1. Si(100)-(2×1) surface made up of H–Si–Si–OH dimers with all OH groups on one side of the row, band of the Si-H stretch of SiH bonded to three Si (one mode per cell) at the reacting site after the step O-H* + HfCl4 → O-HfCl3* + HCl, 1.2 nm² cell: r2SCAN+rVV10 (remark: the product may have lower forms) band position (harmonic approximation) 2189 cm⁻¹, anharmonicity-corrected wavenumber (Morse model) 2111 cm⁻¹, harmonic frequency with H replaced by D 1574 cm⁻¹